Simulation summary

Within GGA-PBEsol, interstitial F at the C54-TiSi2(001)/Ti-terminated TiN(111) coincidence interface (one solute atom per 1.38 nm², matched at 7:19 surface cells, rotated by 4.2°, TiN strained by -3.1% and -3.6%, with a the shortest axis and c the longest) (remark: not checked against measurements; an idealized interface, with no sites tried inside the TiN; the host has moments that may be an artifact; the interface was relaxed in a higher electronic state) is found to have an interstitial segregation energy from bulk TiSi2 at the lowest-energy segregation site (negative if exothermic) of -2.66 eV. Within RPBE, interstitial H at the (131) twin boundary in C54 TiSi2 (one solute atom per 0.73 nm², with a the shortest axis and c the longest) (remark: not checked against measurements) is found to have an interstitial segregation energy from bulk TiSi2 at the lowest-energy segregation site (negative if exothermic) of -0.27 eV. interstitial F at the metastable form of the coincidence interface of C54 TiSi2(001) with N-terminated wurtzite AlN(000-1) (one solute atom per 0.79 nm², matched at 4:9 surface cells, rotated by 0.1°, AlN strained by 2.5% and 1.9%, with a the shortest axis and c the longest) was studied in r²SCAN (remark: not checked against measurements; an idealized interface, with no sites tried inside the AlN; the clean interface may be only metastable), where its interstitial segregation energy from bulk TiSi2 at the lowest-energy segregation site (negative if exothermic) equals -3.79 eV. Within RPBE, interstitial H at the coincidence interface of C54 TiSi2(001) with Si-terminated 3C-SiC(111) (one solute atom per 0.59 nm², matched at 3:7 surface cells, rotated by 10.7°, SiC strained by 1.6% and 1%, with a the shortest axis and c the longest) (remark: not checked against measurements; an idealized interface, with no sites tried inside the SiC) is found to have an interstitial segregation energy from bulk TiSi2 at the lowest-energy segregation site (negative if exothermic) of -0.30 eV.